With r²SCAN+rVV10, we obtain for neutral Ti on the Co site in Al2CoTi2 (I4mm) (25-atom cell) a DOS within ~0.4 eV of EF of 0.798 states/eV per atom.
With GGA-PBEsol, we obtain for W substituting for U in UO3 (P212121) (1 in 8) (remark: doubtful) an average bond length at the dopant site (2 nearest neighbors) of 1.819 angstrom.
With HSE06 hybrid DFT, we obtain for BiMnCsCl6 (P312) a lattice parameter a of 6.928 angstrom, a c-axis length of 7.740 angstrom, a density of 3.146 g cm⁻³, a ⟨dNN⟩ of 2.687 angstrom and a shortest interatomic contact of 2.562 angstrom.
Calculations on an In dopant on a Cd site in SnCdAg2Se4 (Pm) (1 in 4) with r2SCAN meta-GGA yield a substitution energy of -0.42 eV.
Calculations on the (100) Ga2SbS4 surface (I4/m) (3.6 Å film) with rMS-RPBEl yield a DOS within ~0.2 eV of EF of 0.733 states/eV per atom.
Calculations on Ge substituting for Au in AuPO4 (C2/c) (1 in 6) with GGA-PBEsol yield a net spin magnetic moment per cell of 1 μB and a largest local spin magnetic moment μ_spin of 0.480 μB.
With HSE06 hybrid DFT, we obtain for a Te dopant on a Cu site in 2H beta-CuCNS (1 in 8) (remark: doubtful: it includes the strain energy of another functional's geometry) a substitution energy of 3.01 eV.
With DFT-LDA, we obtain for neutral interstitial S in ordered Mg0.375Zn0.625S (P3m1) (48-atom cell, from the pure elements) (remark: doubtful: it includes the strain energy of another functional's geometry) a ΔEf of 1.12 eV.
Calculations on MgCd3S2Te2 (Cm) with r2SCAN meta-GGA yield a calculated bandgap energy of 1.34 eV.
Calculations on Sn5Ge9 (Imm2) with rVV10 yield a DOS within ~0.4 eV of EF of 0.106 states/eV per atom.
With SevenNet-0 (machine-learned potential), we obtain for neutral S on the Te site (site 2 of 5) in Cd5MgSTe5 (P3m1) (36-atom cell, from the pure elements) a ΔEf of -0.27 eV.
Calculations on the (010) Sn2CaSe3 surface (C2/m) (12.7 Å film) with PET-OMat-S (machine-learned potential) yield a surface energy of 0.32 J/m².
Calculations on the (110) ZnSrBa2 surface (P4mm) (5.7 Å film) with GGA-PBEsol yield a DOS within ~0.2 eV of EF of 1.290 states/eV per atom.
With GGA-PBEsol, we obtain for the (100) PdGdSb2 surface (P4/nmm) (8.8 Å film) a DOS within ~0.2 eV of EF of 0.826 states/eV per atom, a spin polarization P close to the Fermi level of -17.61 % and a largest local spin magnetic moment μ_spin of 6.946 μB.
Calculations on the neutral O interstitial in ordered Cd0.75Hg0.25Se0.5Te0.5 (Amm2) (32-atom cell, from the pure elements) with r2SCAN meta-GGA yield a ΔEf of -0.21 eV.
With GGA-PBEsol, we obtain for the (11-20) surface of PdAuSnSb (P3m1) (4.2 Å film) a surface energy of 0.74 J/m².